{"compound": "Co2P4Sr", "space_group": "Fddd", "method": "DFT (PBE)", "E_form [eV/atom]": -0.66}
{"compound": "C2SiZr", "space_group": "P3m1", "method": "DFT (r2SCAN)", "E_form [eV/atom]": -0.16}
{"compound": "CrEr3Rh2", "space_group": "Fd-3m", "method": "DFT (PBE)", "E_form [eV/atom]": -0.43}
{"compound": "Cu2SeTe", "system": "sheet", "method": "MACE-MPA-0 (machine-learned potential)", "E_form [eV/atom]": -0.09}
{"compound": "hexagonal NiSe", "method": "DFT (r2SCAN)", "E_form [eV/atom]": -0.27, "experiment": "NiSe (phase not stated): formation enthalpy = -14.1 kcal/mol (298 K)"}
{"compound": "GeO4Zr", "space_group": "P-4m2", "method": "DFT-LDA", "remark": "doubtful: it includes the strain energy of another functional's geometry", "E_form [eV/atom]": -2.67}
{"compound": "fluorite-type H2Zr", "method": "rSCAN", "E_form [eV/atom]": -0.66, "experiment": "H2Zr (I4/mmm): formation enthalpy = -40.4 kcal/mol (single crystal, 298.15 K)"}
{"compound": "Al2AsBi2In", "space_group": "Cm", "method": "DFT (PBE)", "E_form [eV/atom]": -0.07}
{"compound": "cubic NNb", "method": "MS2", "E_form [eV/atom]": -1.07, "experiment": "NNb (phase not stated): formation enthalpy = -236.4 kJ/mol (298.15 K)"}
{"compound": "Rb4S4Sn", "space_group": "P-43m", "method": "DFT-LDA", "E_form [eV/atom]": -1.19}
{"compound": "rutile GeO2", "space_group": "P42/mnm", "method": "DFT (PBEsol)", "E_form [eV/atom]": -1.74, "experiment": "formation enthalpy = -580 kJ/mol (α, tetragonal)"}
{"compound": "InN2Ti", "space_group": "C2/m", "method": "DFT (PBEsol)", "remark": "doubtful: it includes the strain energy of another functional's geometry", "E_form [eV/atom]": -0.63}
{"compound": "Mo2MnFe", "space_group": "P4/mmm", "method": "MACE-MPA-0 (machine-learned potential)", "E_form [eV/atom]": 0.13}
{"compound": "CoGe2Ni3O8", "space_group": "Pmc21", "method": "PBE+U", "E_form [eV/atom]": -1.65}
{"compound": "CrMn2Te3", "space_group": "C2/m", "method": "DFT (r2SCAN)", "remark": "doubtful: it includes the strain energy of another functional's geometry", "E_form [eV/atom]": -0.39}
{"compound": "CN2NbZr2", "space_group": "Imm2", "method": "DFT (PBEsol)", "E_form [eV/atom]": -1.45}
{"compound": "IrNiPt2Si4", "space_group": "Pm", "method": "DFT (PBEsol)", "E_form [eV/atom]": -0.73}
{"compound": "GeO8Si2Sn", "space_group": "Cmmm", "method": "RPBE+D3", "remark": "doubtful: it includes the strain energy of another functional's geometry", "E_form [eV/atom]": -1.97}
{"compound": "ZnAg2Sn", "space_group": "Fm-3m", "method": "DFT (PBE)", "E_form [eV/atom]": 0.09}
{"compound": "O6Pb2SnZr", "space_group": "Pmm2", "method": "MS2", "remark": "doubtful: it includes the strain energy of another functional's geometry", "E_form [eV/atom]": -2.14}
{"compound": "PtNi2", "space_group": "Immm", "method": "DFT (PBE)", "remark": "doubtful: it includes the strain energy of another functional's geometry", "E_form [eV/atom]": -0.04}
{"compound": "Ba2O6TaTi", "space_group": "P4/mmm", "method": "DFT (PBEsol)", "E_form [eV/atom]": -3.15}
{"compound": "VTaO2Se2", "space_group": "Cmmm", "method": "DFT-LDA", "remark": "doubtful: it includes the strain energy of another functional's geometry", "E_form [eV/atom]": -1.65}
{"compound": "HgBa2Ca2Pd3O8", "space_group": "P4/mmm", "method": "DFT (PBEsol)", "E_form [eV/atom]": -1.67}
{"compound": "C4NbSi3", "space_group": "Cmmm", "method": "DFT (r2SCAN)", "E_form [eV/atom]": 0.40}
{"compound": "Al2O6SrZr", "space_group": "Imm2", "method": "DFT (PBEsol)", "E_form [eV/atom]": -3.18}
{"compound": "Al5Ta3W2", "space_group": "P4/mmm", "method": "DFT-LDA", "E_form [eV/atom]": -0.08}
{"compound": "MnPtNi6", "space_group": "P4/mmm", "method": "DFT (PBEsol)", "E_form [eV/atom]": -0.05}
{"compound": "Co6FePt7", "space_group": "P4/mmm", "method": "MACE-MPA-0 (machine-learned potential)", "E_form [eV/atom]": -0.11}
{"compound": "AgLiNi2O4", "space_group": "P63/mmc", "method": "PBE+U", "E_form [eV/atom]": -1.07}
{"compound": "As3Eu2Zn2", "space_group": "C2/m", "method": "PBE+U", "E_form [eV/atom]": -0.80}
{"compound": "ordered PbGe0.25Sn0.75", "space_group": "Cm", "method": "WC", "remark": "doubtful: it includes the strain energy of another functional's geometry", "E_form [eV/atom]": 0.20}